| formula | symmetry | system | theory | remark | result |
|---|---|---|---|---|---|
| Si2N2O | Cmc21 | Ni on Si's site, charge -2, spin 1, about C1 symmetry, nucleus: Si with 1 O at 1.64 Å and 3 N at 1.65 to 1.76 Å, 3.16 Å from the atom with the most spin | HSE | - | spin-up minus spin-down electron count in the atom's Voronoi cell 0.005 electrons; spin-up minus spin-down p occupation in the atom's PAW sphere 0.001 electrons; d contribution to the site's PAW-sphere spin magnetisation 0.002 electrons |
| bare Cu(111) | - | surface Cu atom (bonded to 9 Cu, and to Cl of the adsorbate; level with the adsorbate-free surface's top heavy atom; one of 5 alike) beside the adsorbed product of the step WCl5 → WCl4* + Cl*, coverage 1.14 per nm² | r²SCAN on r²SCAN+rVV10 geometries | may be in another magnetic state; the product may have lower forms | ground-state partial charge on Cu from Bader analysis 0.14 e; Cu Bader charge (core-hole state, incl. hole charge) 0.64 e; difference between the highest and lowest initial-state Cu 2p3/2 shifts of like atoms 0.08 eV |
| NbN | P-6m2 | Be migration by the vacancy mechanism, on Nb's site, paired with a vacancy of Nb | optB86b-vdW on r²SCAN geometries | the same calculation in r2SCAN missed its lab check | extrinsic diffusion activation energy (fixed vacancy concentration) 1.55 eV |
| cubic BN | F-43m | primary knock-on boron atom, one 117 eV recoil event along [-1 1 0.2] in a 184-atom cell at 0 K, 4-fold coordinated by N, launched 43° from the vector to a bonded neighbour, initial line of flight passing 0.3 Å from the B atom 2.5 Å ahead | r²SCAN molecular dynamics | - | distance between the recoiling atom and its original site 257.2 fs into the recoil 2.68 Å |
| monoclinic HfO2 | P2_1/c | hydrogen interstitial paired with silicon on the hafnium site, μ_tot(q = +1) = 0 μB, μ_tot(q = 0) = 1 μB | r²SCAN | one charge is never the lowest (negative U); from an extrapolated curve; such values missed their lab check | E(q = 0, R_eq of q = +1) − E(q = 0, R_eq of q = 0) 2.09 eV |
| reaction AlH3(N(CH3)3)* → AlH3* + N(CH3)3* on Al-terminated γ-TiAl(110) precovered with 8.8 Cl per nm² | - | 1.37 nm² of surface per periodic cell | harmonic transition-state theory on RPBE//rev-vdW-DF2 | the surface itself rearranges; the layer rearranges into a lower form than its reference; an adsorbed state may be short-lived; it may split as it lands; the layer has a lower arrangement that the search missed; counts from the reactant's rearranged layer; the search may have missed a lower arrangement of the layer; may include a further rebuilding of the surface; the layer is metastable; only an estimate, as no saddle converged; may be too fast, as any rise to the separated fragments isn't counted | log10 of the forward rate coefficient in s⁻¹ at 200 °C 4.0; log10 of the forward rate coefficient in s⁻¹ at 300 °C 5.7; log10 of the forward rate coefficient in s⁻¹ at 400 °C 6.9 |
| bilayer of a-SiO2 on top of a-InGaZnO4 | - | O atom (bonded to 1 H at 0.96 Å and 2 In at 2.10 to 2.19 Å; bonded to the added H; 4.0 Å into the amorphous InGaZnO4 from the interface) at an O vacancy with added 2 H (charge +4; 6.0 Å into the amorphous InGaZnO4 from the interface) in a stack | HSE | one small model of the interface; includes a wider rearrangement of the stack; an unsure alignment; the passivant doesn't stay bonded at the defect | q_IAO(O) in the ground state -0.74 e |
| W2N | I41/amd | free-standing 0.39 nm thick (001) film, 6 atomic layers, both faces W-terminated and cut 0.14 Å above the next N layer, 300 K, current along the more conductive in-plane <100> axis | r²SCAN | not checked against measurements | ballistic Landauer conductance per width 4.14 G₀/nm; ballistic conductance normalised to cross-sectional area 0.816 ×10¹⁵ S/m²; ballistic conductance per unit area relative to bulk 0.929; CRTA conductivity divided by the bulk value at identical τ 1.30 |